Within GGA-PBE, ZrSiC2 (11-20) (P3m1) (8.2 Å film) (remark: doubtful: the cells may differ in a second way, such as a distortion that only some of them made, so their differences needn't come from the stated change) is found to have a conduction band minimum below the vacuum level of 3.1 eV. Within GGA-PBE, rutile RuO2 (100) (4.5 Å film) is found to have a density of electronic states g(E) within roughly 0.2 eV on either side of the Fermi level of 0.892 states/eV per atom.